First-principles data

amorphous InGaZnO4, O atom (bonded to 1 In, 1 Ga and 2 Zn; 3.05 Å from the defect) at interstitial H (charge -1; as H on metal; nearest metals Zn at 1.6 Å, In at 1.9 Å, Zn at 2.6 Å, Ga at 3.0 Å and In at 3.3 Å) | r2SCAN (remark: not checked against measurements; a learned potential made the glass; usually not the lowest form at this charge; without the cell's charged background, about 0.2 eV higher per unit of positive charge; with the core hole its sign may differ) | O 1s BE shift (initial state only) vs. mean O BE of the defect-free film: 0.27 eV | initial-state contribution to the O 1s binding energy shift, referenced to the same atom with no defect present: 0.01 eV